Simulation summary

- ScAl2V8B11O33 [R32], temperature: 300: Boltzmann equation in r2SCAN mean relative phonon linewidth at room temperature (BTE, r2SCAN) 0.66 %, wave-like tunneling fraction of the lattice thermal conductivity at room temperature from the Boltzmann transport equation with r2SCAN 6.09 %
- Sn19Zn4Sr4 [I-43m], temperature: 300: Boltzmann equation in r2SCAN mean relative phonon linewidth at room temperature (BTE, r2SCAN) 8.70 %
- Cs2Sb3 [Fmmm], temperature: 300: Boltzmann equation in r2SCAN+rVV10 mean relative phonon linewidth at room temperature (BTE, r2SCAN) 9.00 %
- PtPdSe2 [P4_2/m], temperature: 300, grain: 50: Boltzmann equation in r2SCAN mean relative phonon linewidth at room temperature (BTE, r2SCAN) 0.52 %, wave-like tunneling fraction of the lattice thermal conductivity at room temperature from the Boltzmann transport equation with r2SCAN 1.01 %
- ZnTl2SiTe4 [I-42m], temperature: 300: Boltzmann equation in r2SCAN mean relative phonon linewidth at room temperature (BTE, r2SCAN) 21.10 %
- RbTlMn3Te4 [Pbam], temperature: 300: Boltzmann equation in r2SCAN+rVV10 mean relative phonon linewidth at room temperature (BTE, r2SCAN) 5.89 %, wave-like tunneling fraction of the lattice thermal conductivity at room temperature from the Boltzmann transport equation with r2SCAN 37.02 %
- Cr2MgO4 [Fd-3m], temperature: 300: Boltzmann equation in r2SCAN mean relative phonon linewidth at room temperature (BTE, r2SCAN) 0.46 %, wave-like tunneling fraction of the lattice thermal conductivity at room temperature from the Boltzmann transport equation with r2SCAN 1.39 %
- AlCl3 [I4_132], temperature: 300: Boltzmann equation in r2SCAN mean relative phonon linewidth at room temperature (BTE, r2SCAN) 2.41 %
- AcP [P6_3/mmc], temperature: 300: Boltzmann equation in r2SCAN mean relative phonon linewidth at room temperature (BTE, r2SCAN) 2.20 %, wave-like tunneling fraction of the lattice thermal conductivity at room temperature from the Boltzmann transport equation with r2SCAN 5.00 %
- AlRa3N3 [P6_3/m], temperature: 300: Boltzmann equation in r2SCAN mean relative phonon linewidth at room temperature (BTE, r2SCAN) 3.43 %, wave-like tunneling fraction of the lattice thermal conductivity at room temperature from the Boltzmann transport equation with r2SCAN 7.28 %
- ScCsIBr3 [P2_1/c], temperature: 300: Boltzmann equation in r2SCAN mean relative phonon linewidth at room temperature (BTE, r2SCAN) 10.45 %
- cubic Gd2Ge2O7, temperature: 300: Boltzmann equation in r2SCAN mean relative phonon linewidth at room temperature (BTE, r2SCAN) 2.29 %, wave-like tunneling fraction of the lattice thermal conductivity at room temperature from the Boltzmann transport equation with r2SCAN 9.11 %